Computed values

rev-vdW-DF2//r2SCAN+rVV10 gives the etch step (*O)2Si(OH)2 + HF(g) → (*O)SiF(OH)2 + *OH (HF breaking the Si-O back bond) on amorphous SiO2 with 4.1 OH per nm² (at a site where one Si atom starts bonded to O at 1.60, O at 1.63, O at 1.64, O at 1.64 Å, 1.45 nm² cell) (remark: r2SCAN+rVV10 missed its lab check on barriers; one patch of a glass that a learned potential made; one site of one small amorphous model; the surface is metastable, as it has a lower form) an activation barrier (from the adsorbed state) of 1.03 eV and a transition-state energy (relative to the separated reactants) of 0.46 eV. r2SCAN+rVV10 on rev-vdW-DF2 geometries gives Re adatom on free-standing 1H-TaS2 monolayer with a Ta monovacancy (remark: this method missed its lab check; the top is a crossing of two electronic states; noisy, as this method makes the sheet falsely magnetic) an energy relative to an adatom on the pristine sheet (at the transition state for passing through) of -1.27 eV. ωB97M-V//PBE0-D3(BJ) gives gaseous YF a ground-state spin multiplicity of 1. r2SCAN predicts that a silicon vacancy close to the Si(110)/SiO2 interface (in Si, 2.9 Å from interface 1, site coordinated by 4 Si, E_F at the Si VBM, chemical potential referenced to Si) (remark: one site in one model; a nearby site is lower; a lower state of another sort isn't counted; not checked against measurements) has a formation energy (charge +1) of 3.78 eV and a formation energy (charge -2) of 4.91 eV. r2SCAN+rVV10 gives Pbca-phase ZrO2:Sn (Sn on 3.12% of cation sites) containing uncompensated vacancies on 3.12% of O sites (stress-free, Zr31SnO62 SQS supercell, one configuration) a mean Bader charge of Sn of 0.52 e, a mean Bader charge of Zr of 2.67 e and a mean Bader charge of O of -1.34 e. PBE0-D3(BJ)//ωB97X-D3(BJ) predicts that the gas-phase dissociation Hf(MeCp)2Me → Hf(MeCp)2 + CH3 (remark: not checked against measurements; a ground state's spin is unsure) has a bond dissociation energy at 0 K of 3.17 eV. r2SCAN gives interstitial H in a stack of amorphous Al2O3 between W(110) electrodes with 6.2 more O per nm² (in the electrode, 3.8 Å from interface 1, 8.8×10¹³ cm⁻²) (remark: one site in one model; not checked against measurements) a formation energy at the electrode's Fermi level (against H2 molecules) of 0.79 eV. HSE06 predicts that Li on Zn's site next to Si on Ga's site in InGaZnO4 (space group P2/m) (Ga and Zn ordered in rows, charge +1, spin 1/2, about C1 symmetry, nucleus: Si with 4 O at 1.64 to 1.68 Å, part of the defect, 5.08 Å from the atom with the most spin) has a net spin on the atom (in its Voronoi cell) of 0.000 electrons.